Task: estimate the HSE result for B on O's site in hexagonal La2O3 (P-3m1) (on the 1a site with 6 La + 6 O neighbours at a mean 2.94 Å).
Answer: closest boron–lanthanum distance, charge state -1 2.74 angstrom, B dopant offset from the lattice site at q = -1 0.00 angstrom, closest boron–lanthanum distance, charge state -2 2.73 angstrom, B dopant offset from the lattice site at q = -2 0.00 angstrom, closest boron–lanthanum distance, charge state -3 2.69 angstrom and B dopant offset from the lattice site at q = -3 0.00 angstrom